Computed values

rhombohedral BiI$_3$ / r2SCAN+D4 / minimum energy spacing between the highest and second-highest valence bands near the band edge 0.01 eV / smallest principal effective mass of holes 2.13 mₑ / hole effective mass in the heaviest direction 2.78 mₑ / separation ΔE between the top valence band and the next lower band at the hole band edge 0.20 eV / average effective mass of the heavier carrier 2.31 mₑ / heavier-to-lighter carrier mean effective mass ratio 2.47
BiSbI$_4$Cl$_2$ in Cm / r2SCAN+D4 / DOS effective mass of electrons m$_{de}$ 1.52 mₑ / minimum interband spacing to the next-higher band over near-edge electron states 0.28 eV / smallest principal value of the conduction-band effective mass tensor 0.18 mₑ / m*$_e$ along the heaviest axis 7.41 mₑ / splitting between the lowest and next conduction bands at the conduction band minimum 1.02 eV / density of states effective mass of holes m$_{dh}$ 3.24 mₑ
Na-Ra-Pt compound Na$_3$Ra$_5$Pt in I4mm / r²SCAN / volumetric mass density 4.70 g/cc / formation energy ΔE$_{cp}$ relative to the most competing phases 29 meV atom⁻¹ / cohesive energy 2.01 eV per atom / DOS at the Fermi level 0.50 per eV per atom
Li-Sc-Pb compound LiSc$_2$Pb in I4/mmm / r²SCAN / volume per atom 22.0 Å³/atom
Pb(N3)Br in Pnma / r²SCAN / electronic part of the relative permittivity (ε$_{el}$) 5.00 / wavenumber of the lowest optical phonon at the Γ point 22 1/cm / highest Γ-point phonon frequency including LO–TO splitting 2191 1/cm
CaY$_2$H$_4$O$_2$ in I4/mmm / r²SCAN / volumetric mass density 3.55 g/cc / formation energy ΔE$_{cp}$ relative to the most competing phases 43 meV atom⁻¹ / cohesive energy 4.67 eV per atom
Hf2TiN2Cl2 in R3m / r2SCAN+rVV10 / volumetric mass density 8.18 g/cc / cohesive energy 6.20 eV per atom / DOS at the Fermi level 0.378 per eV per atom
thorium ruthenium antimonide ThRu$_4$Sb$_{12}$ in Im$\bar{3}$ / r²SCAN / volumetric mass density 8.61 g/cc / formation energy ΔE$_{cp}$ relative to the most competing phases -11 meV atom⁻¹ / cohesive energy 4.00 eV per atom
Th-Hf compound ThHf$_2$ in P6/mmm / r²SCAN / E$_f$ 0.19 eV per atom
OsRh in P-6m2 / r²SCAN / attenuation length at a wavelength of 30.4 nm from time-dependent DFT 16.1 nm / attenuation length at a wavelength of 58.4 nm from time-dependent DFT 3.5 nm / reflectivity at 30.4 nm (TDDFT) 1.76 % / reflectivity at 58.4 nm (TDDFT) 33.0 %
MnCrO4 in Cmmm / PET-OMat, quasi-harmonic to first order, on a structure that the potential relaxed and DFT didn't / orientationally averaged coefficient of linear thermal expansion α at 300 K from a machine-learned interatomic potential 10.9 ppm/°C / MLIP-predicted mean CLTE, 300 K to 1000 K 13.4 ppm/°C / Grüneisen parameter γ at 300 K (MLIP) 1.90 / α$_V$ K$_T$ (300 K, ML potential) 5.94 MPa/K / MLIP-predicted coefficient of thermal expansion α$_a$ at 300 K 13.2 ppm/°C / linear thermal expansion coefficient along the b axis at 300 K from a machine-learned potential 14.3 ppm/°C
lead fluoride PbF$_3$ in R$\bar{3}$ / r²SCAN / maximum phonon frequency ω$_{max}$ at the Gamma point (no NAC) 504 1/cm / position of the strongest Raman peak 504 1/cm / dS/dΩ of the strongest Raman line with ω > 50 cm⁻¹ 1913.6 10⁻⁹ per cm and steradian / Raman efficiency summed over all non-longitudinal modes above 50 cm⁻¹ 2522.7 10⁻⁹ per cm and steradian / area fraction of the most intense Raman band among all bands above 50 cm⁻¹ (excluding longitudinal modes) 76 %
monoclinic Na$_2$ZrCl$_6$ / r2SCAN+rVV10 / volumetric mass density 2.65 g/cc / formation energy ΔE$_{cp}$ relative to the most competing phases -30 meV atom⁻¹ / cohesive energy 3.98 eV per atom [expt.: Na2ZrCl6 (P-3m1): density 2.43 g/cm³ (298 K)]
strontium gallium aluminum oxide Sr$_4$Ga$_3$Al$_3$O$_{13}$ in P$\bar{4}$3n / r²SCAN / calculated energy gap 3.59 eV
sodium beryllium phosphide NaBe$_4$P$_3$ in P$\bar{3}$m1 / r2SCAN+rVV10 / volume per atom 14.7 Å³/atom
lead lutetium sulfide PbLu$_2$S$_4$ in Pnma / r²SCAN / volumetric mass density 6.91 g/cc / formation energy ΔE$_{cp}$ relative to the most competing phases -10 meV atom⁻¹ / cohesive energy 5.19 eV per atom [expt.: PbLu2S4 (phase not stated): density 6.964 g/cm³ (orthorhombic, X-ray density)]